DFT results

LDA+U gives V8O19N (space group P1) a highest spin moment of any atom of 0.485 μ_B.

r2SCAN predicts that a neutral Ni vacancy (12-fold site) in TiNi12 (space group I4/mmm) (26-atom cell) has an average DOS within approximately ±0.4 eV of the Fermi level of 1.203 states/eV per atom, a degree of spin polarisation around EF of -60.87 %, a total magnetic moment per cell of 12.2 μ_B and a highest spin moment of any atom of 0.743 μ_B.